- underdense amorphous InGaZnO4 of density 4.75 g/cm³, O atom (neighbours Zn at 1.86 Å (which has 3 O), Zn at 1.93 Å (4 O), In at 2.05 Å (5 O)), defect-free, quenched sample 1, 1 eV broadening, energy scale calibrated to ZnO's measured peak: r2SCAN with a full core hole (remark: such values missed their lab check; a learned potential made the glass) photon energy at which the O K-edge absorption cross section first reaches 0.25 Mb 531.60 eV, center of mass of the O K-edge XAS spectrum between 528 and 548 eV 538.40 eV, O K-edge NEXAFS peak position (1st of 3) 533.6 eV, O K-edge absorption peak energy (2nd of 3 peaks) 536.1 eV, position of the 3rd of 3 oxygen K-edge X-ray absorption peaks 542.7 eV